Within r2SCAN+rVV10, C13H11N7O3 (P2/c, #13) is found to have a mean atomic volume of 9.8 Å^3/atom.
Within r²SCAN, NbNiAl2 (P4/mmm, #123) is found to have a mean atomic volume of 14.1 Å^3/atom.
Within r2SCAN+U, PbZnCo2F8 (P2/m, #10) is found to have a mean atomic volume of 13.4 Å^3/atom.
AuSn3As2 (Immm, #71) was studied in r²SCAN, where its mean atomic volume equals 23.5 Å^3/atom.